DFT results

When a neutral aluminum-site vacancy (site 3 of 3) in Ba2Ag3InAl4 (space group P-4m2, #115) (vs. pure elements, 30 atoms/cell) is calculated with HSE06 (remark: doubtful: it includes the strain energy of another functional's geometry), the formation energy E_f is 0.53 eV.

We ran HSE06 on LiBaP (space group P63/mmc, #194) and found that its computed Eg^dir is 1.705 eV.

When a neutral native yttrium interstitial in Y2CuSe (space group P21/m, #11) (32-atom simulation cell) is calculated with MS1, the electronic DOS in a window of about ±0.4 eV centered on the Fermi energy is 0.598 states/eV per atom.

We ran r2SCAN+D3(BJ) on HfZr2S3Se3 (space group R3, #146) and found that its volume per atom is 24.0 A^3/atom.

We ran PBEsol on TaReSi (space group P-62m) and found that its electronic DOS in a window of about ±0.2 eV centered on the Fermi energy is 0.654 states/eV per atom.

When a niobium substitutional on chromium in V7Cr (space group I4/mmm, #139) (1 out of 4) is calculated with PBEsol, the energy of substitution is 0.46 eV.

We ran LDA on a neutral Ag vacancy in K4Ag2SbBi (space group Amm2) (32-atom cell, from the pure elements) (remark: doubtful: it includes the strain energy of another functional's geometry) and found that its formation energy E_f is 0.77 eV.

We ran PBEsol+DMFT on the (110) surface of Ir3CoSi2 (space group Pmc21) (3.5 Å film) and found that its long-time d-shell moment in the paramagnet (maximum over sites) is 1.211 μB, its maximum equal-time d-shell moment is 1.730 μB and its m*/m_band is 1.819.

We ran PBEsol on LaTi2Rh2 (1 0 0) (space group I4/mmm, #139) (film thickness 4.3 Å) (remark: doubtful) and found that its electronic DOS in a window of about ±0.2 eV centered on the Fermi energy is 1.393 states/eV per atom.

We ran r²SCAN on the (11-20) surface of calcium hafnate (CaHfO3) (space group R-3, #148) (film thickness 5.5 Å) and found that its conduction band minimum below the vacuum level is 1.91 eV.

We ran r2SCAN+D3(BJ) on a silicon substitutional on ruthenium in Ba2LaRuO6 (space group P-1, #2) (1 out of 4) (remark: not the ground state) and found that its total spin moment ms of the cell is 8 μB and its maximum atom-resolved spin moment is 1.712 μB.

When Nb2Pd (space group I4/mcm, #140) is calculated with PBEsol, the electronic DOS in a window of about ±0.2 eV centered on the Fermi energy is 1.113 states/eV per atom.